Computed values

1. (111) face of silicon with one OH grafted onto each outermost silicon atom, band of the O-H stretch of OH bonded to Hf and Si (2 modes per cell) at the reacting site after the step O-H* + HfCl4 → O-HfCl3* + HCl, 1.2 nm² per periodic cell: r2SCAN+rVV10 (remark: an idealized termination; the product may have lower forms) harmonic wavenumber of the band's lowest mode 3665 cm-1, harmonic wavenumber of the band's highest mode 3692 cm-1
2. H/Ru(0001) (1 ML, fcc hollow), N atom (in C11H24N3Zr, which has no bond to the surface; bonded to H, 2 C and Zr) of reacted ZrCp(NMe2)3 (turned into C11H24N3Zr (with H from the slab, with no bond to the surface)), θ = 0.99 nm⁻²: r2SCAN ΔSCF on r2SCAN+rVV10 geometries (remark: not checked against measurements; other products may be lower; the hole is probably overscreened in this small cell; a charge-transfer final state, so the main line may lie higher) core-level N 1s binding-energy shift (relative to N bonded to 2 C and Zr in gaseous ZrCp(NMe2)3, a mean over 3 such atoms, after adding the adsorbate-free surface's work function) 2.87 eV, final-state (screening) part of the N 1s shift (relative to N bonded to 2 C and Zr in gaseous ZrCp(NMe2)3, a mean over 3 such atoms, after adding the adsorbate-free surface's work function) -1.18 eV
3. hydroxylated (101) face of α-cristobalite SiO₂ with 4.9 OH nm⁻² present as single silanols, band of the O-H stretch of OH bonded to Si (one mode per cell) at the reacting site after the step O-H* + SiMe3(OMe) → O-SiMe2(OMe)* + CH4, 1.6 nm² per periodic cell: rev-vdW-DF2 (remark: the product may have lower forms) mean length of the stretching bonds 0.974 Å
4. a-InGaZnO₄ with OH coverage of 6.9 nm⁻², N atom (bonded to 2 C and Hf, and to Ga of the surface) of intact adsorbed HfCp(NMe2)3, θ = 0.86 nm⁻²: HSE06 ΔSCF on r2SCAN+rVV10 geometries (remark: not checked against measurements; one small patch, and a learned potential made the glass; the surface is metastable, as it has a lower form) core-level N 1s binding-energy shift (relative to N bonded to 2 C and Hf in gaseous HfCp(NMe2)3, a mean over 3 such atoms) 0.50 eV
5. V_O near the a-HfO₂/1L-WS₂ interface, d = 3.0 Å from interface 2 into a-HfO₂, local coordination 4 × Hf: r2SCAN+rVV10 (remark: one site in one model; one charge is only metastable; the same calculation in HSE06 missed its lab check) transition level above valence band of monolayer WS2 (+1/0) 2.11 eV
6. amorphous ternary oxide containing indium and gallium in a mole ratio of 1 to 2, O atom (bonded to 2 In and 1 Ga at 1.86 to 2.12 Å), sample 6, generated by quenching, no defect introduced: HSE06 on r2SCAN geometries (remark: such values missed their lab check; a learned potential made the glass) quadrupole coupling C_Q of ¹⁷O 5.70 MHz
7. β-ZrF4(-111), reaction Zr(OCH3)3* + F* → Zr vacancy + ZrF(OCH3)3(g) at a top Zr atom (originally bonded to 6 F), 1.80 nm² cell: ωB97M-V//r2SCAN+rVV10 (remark: not checked against measurements; a state may be metastable) desorption energy of the etch product 3.29 eV
8. ferroelectric orthorhombic HfO₂, titanium at the hafnium position next to an oxygen vacancy (Ti_Hf–V_O), charge +1, spin 1/2, on the O site with 4 Hf at a mean 2.18 Å, about C1 symmetry, nucleus: Hf with 7 O at 2.03 to 2.26 Å, 3.36 Å from the atom with the most spin: r2SCAN on HSE06 geometries (remark: hardly checked against measurements for such a metal; the electron may be partly the host's own; the isotropic part lacks core polarization) isotropic ¹⁷⁷Hf hyperfine coupling a 11.4 MHz, axial ¹⁷⁷Hf hyperfine coupling b (A∥ = a + 2b) -0.33 MHz
9. elementary step CH₃NC(CH₃)(O)O* + * → CH₃NC(CH₃)O* + O* on Cu(111): rev-vdW-DF2 C-O distance in the transition state (breaking bond) 1.64 Å, magnitude of the transition state's imaginary frequency (rigid slab) 283 cm-1, net Bader charge on the adsorbate in the transition state -1.42 e, zero-point correction to the forward barrier -0.02 eV
10. Au (space group Fm3̄m), vacancy-mediated hafnium diffusion, substitutional on the Au site, paired with V_Au: RPBE on r2SCAN geometries (remark: not checked against measurements) migration barrier (in all three dimensions) 1.38 eV, top of the highest hop in which the guest moves (above the lowest guest-vacancy pair) 1.38 eV, solute-vacancy binding energy (positive if they attract) 0.07 eV
11. bare TiN(100) surface, S atom (bonded to 2 O, and to Ti of the surface) of intact adsorbed SO2, θ = 0.86 nm⁻²: PBEsol ΔSCF on r2SCAN+rVV10 geometries (remark: its lab check passed, but had no case like this) core-level S 2p3/2 binding energy (from the Fermi level, calibrated to one measured line) 164.46 eV
12. zinc-blende ZnTe, cobalt at the zinc position (Co_Zn), spin state with total moment 3 μB for defect charge 0 and 2 μB for defect charge -1: HISS (remark: such values missed their lab check) relaxation energy (charge 0, from the geometry of charge -1) 0.16 eV, Huang Rhys factor (charge 0, from the geometry of charge -1) 11, effective phonon energy (charge 0, along the 0/-1 configuration coordinate) 13 meV, relaxation energy (charge -1, from the geometry of charge 0) 0.16 eV, Huang Rhys factor (charge -1, from the geometry of charge 0) 11, effective phonon energy (charge -1, along the 0/-1 configuration coordinate) 13 meV
13. NH₂/NH-terminated β-Si₃N₄(0001) with 6.0 NH₂ nm⁻² and 6.0 NH nm⁻², N atom (in H5N2Si; bonded to H, N and Si; accepting an H bond from N) of the adsorbed product of the step N-SiH2Cl* + N2H4 → N-SiH2(NHNH2)* + HCl (earlier: SiH2Cl2 binds at N-H and loses Cl as HCl), θ = 0.67 nm⁻²: HSE06 ΔSCF on r2SCAN+rVV10 geometries (remark: not checked against measurements; the product may have lower forms) core-level N 1s binding-energy shift (relative to N bonded to 2 H and N in gaseous N2H4) -2.48 eV
14. gas-phase abstraction Sc(Me-amd)3 + H → Sc(CH3NC(CH3)NCH2)(Me-amd)2 + H2, Me-amd: N,N'-dimethylacetamidinate: r2SCAN-D4//ωB97X-D3(BJ) (remark: the same calculation in ωB97M-V missed its lab check on activation energies) activation enthalpy at 298 K (from separated reactants, doublet path) -25.4 kJ/mol
15. gaseous PtOBr2, name: dibromooxoplatinum: binary-encounter-Bethe (BEB) theory on G0W0 levels//ωB97X-D3(BJ) (remark: not checked against measurements; a ground state's spin is unsure) peak total electron-impact ionization cross section 15.4 Å², electron energy at the peak of the ionization cross section 71 eV
16. Rh (space group Fm3̄m), (7 5 1̄) surface plane, vicinal to (110), no surface reconstruction: DFT-PBEsol (remark: not checked against measurements) work function 4.7 eV